First-principles data

| crystal | space group | functional | remark | result |
|---|---|---|---|---|
| Cu2BaO2 | I41/amd, tetragonal | PET-OMat-S (machine-learned potential) | without LO-TO splitting | maximum zone-center phonon frequency (no LO-TO splitting) 594 1/cm |
| CoHf4P | I422, tetragonal | HISS | - | calculated E_gap 0.0 eV |
| InCu2 | R3m, rhombohedral | r²SCAN | - | average volume per atom 16 Å³/atom |
| CaMgAgY | F-43m | r²SCAN | - | a-axis lattice constant 7.493 Å; density 4.124 g/cm3; average nearest-neighbour interatomic distance 3.244 Å; minimum distance from Ag to its nearest neighbors 3.244 Å; longest center-to-vertex distance in the Ag coordination polyhedron 3.244 Å |